DFT results

We ran PBEsol on HSE06 geometries on the Hf-vacancy pair (Hf_In–V_In) in bixbyite In2O3 (Ia-3) (charge -1, spin 1/2, on the In site with 6 O at a mean 2.18 Å and the In site with 6 O at a mean 2.19 Å, about C1 symmetry, nucleus: In with 6 O at 2.06 to 2.30 Å, 2.3 Å from the atom with the most spin) (remark: this charge is never the stable one) and found that its CQ(¹¹⁵In) is 100 MHz and its net spin within the atom's Voronoi cell is -0.005 electrons.